Computed values

Task: estimate the r2SCAN result for LaMgNi2 (Pnma, orthorhombic).
Answer: field gradient Vzz (La) 4.70 ×10²¹ V/m², field gradient's asymmetry (La) 0.32, quadrupole coupling size (La) 23.4 MHz, highest NQR line (La) 4.97 MHz, field gradient Vzz (Mg) -1.11 ×10²¹ V/m² and field gradient's asymmetry (Mg) 0.81

Task: estimate the r2SCAN+U shifted to the HSE06 gap result for K4CrO4 (P-1, triclinic).
Answer: onset of direct absorption at 1 per μm 3.30 eV, calculated onset above band gap 0.28 eV, onset of direct absorption at 10 per μm 5.92 eV, direct absorption at 589 nm 0.00 per μm and efficiency of an ideal solar cell 0.5 μm thick by direct absorption 2.2 %

Task: estimate the r2SCAN result for Ra2CuWO6 (I4/mmm).
Answer: net magnetic moment 0.00 μB per atom

Q: What does r2SCAN give for Ba7Ag(BO3)6 (P-1, triclinic)?
A: The field gradient Vzz (Ag) is -10.0 ×10²¹ V/m² and the field gradient's asymmetry (Ag) is 0.47.